Formula; Theory; Remark; Result
cubic NdB6 (111)/orthorhombic Si2N2O (010); r²SCAN+rVV10; this method failed a lab check: work of separation; ideal work of separation (W_sep) 2.09 J/m^2
In0.5625Al0.4375As0.5625Sb0.4375/In0.6875Ga0.3125As0.5Sb0.5 on GaSb(001); HSE06 + spin-orbit coupling; -; "ΔE_c (In0.6875Ga0.3125As0.5Sb0.5 relative to In0.5625Al0.4375As0.5625Sb0.4375) -0.430 eV; ΔE_v (In0.5625Al0.4375As0.5625Sb0.4375 relative to In0.6875Ga0.3125As0.5Sb0.5) -0.261 eV; calculated band gap E_g of In0.5625Al0.4375As0.5625Sb0.4375 0.896 eV; calculated band gap E_g of In0.6875Ga0.3125As0.5Sb0.5 0.205 eV"